With PBEsol, we obtain for Sm5CuBi3 [P-62m] an energy to lift an f electron into the empty bands, in the Hubbard-I limit of 5.4 eV.